Simulation summary

We ran r2SCAN meta-GGA on NbWAl (Imma) and found that its E$_f$ is -0.1 eV per atom.
When BaSrMg4As4 (C2/m) is calculated with vdW-DF3-opt1 (remark: doubtful: it includes the strain energy of another functional's geometry), the E$_f$ is -1.0 eV per atom.
When AlGa$_5$N$_3$P$_3$ (Cm) is calculated with BEEF-vdW, the E$_f$ is -0.2 eV per atom.
When WHfSe$_3$Te (P3m1) is calculated with rVV10, the E$_f$ is -0.6 eV per atom.
When TiIrRhCu (Pmmm) is calculated with GGA-PBEsol, the E$_f$ is -0.5 eV per atom.
When ordered Rb$_{0.5}$Li$_{0.5}$Br (Immm) is calculated with MACE-MPA-0 (machine-learned potential), the E$_f$ is -1.8 eV per atom.
We ran HSE06 hybrid DFT on TiIrSi (P$\bar{6}$2m) (remark: doubtful: it includes the strain energy of another functional's geometry) and found that its E$_f$ is -1.1 eV per atom.
We ran GGA-PBEsol on CdGa2Se3Te (P1) and found that its E$_f$ is -0.5 eV per atom.